Simulation summary

ωB97M-V//PBE0-D3(BJ) predicts that the gas-phase reaction InMe2(CH2SiMe3) → InMe2 + CH2SiMe3 (remark: not checked against measurements) has a bond dissociation enthalpy at 298 K of 276.0 kJ/mol, a Gibbs energy of reaction at 298 K and 1 bar of 220 kJ/mol, a Gibbs energy of reaction at 500 K and 1 bar of 179 kJ/mol and a Gibbs energy of reaction at 700 K and 1 bar of 138 kJ/mol.

rev-vdW-DF2 gives the reaction CH2NH2* → CH2* + NH2* on Si/Ti-terminated C54-TiSi2(131) (axes a < b < c) (remark: this method missed its lab check) an activation barrier from the adsorbed reactant of 0.85 eV.